Computed values

rev-vdW-DF2 gives Ir(CH2CCH2)(CO)3 adsorbate on IrSi(011) with Si termination, indexed with axes b < a < c a d_min(Ir–Si), adsorbate Ir to surface Si of 2.51 Å, a d_min(Ir_ads-Ir_surf) of 2.78 Å, a d_min(C–Si), adsorbate C to surface Si of 1.91 Å, a d_min(C–Ir), adsorbate C to surface Ir of 1.98 Å, a largest Ir-C bond length inside the adsorbate of 2.25 Å and a longest carbon-carbon bond length in the adsorbate of 1.53 Å.